Computed values

* Pb2ZrTiO6 [R3m], Fe on Pb's site, on the 3a site with 9 O neighbours at a mean 2.77 Å: r2SCAN (remark: a lower state may be missing) local moment on the Fe atom (charge +3, in its PAW sphere) 2.93 μB, local moment on the Fe atom (charge +2, in its PAW sphere) 3.09 μB, local moment on the Fe atom (charge +1, in its PAW sphere) 2.73 μB, local moment on the Fe atom (charge 0, in its PAW sphere) 3.57 μB, local moment on the Fe atom (charge -1, in its PAW sphere) 3.19 μB, local moment on the Fe atom (charge -2, in its PAW sphere) 3.00 μB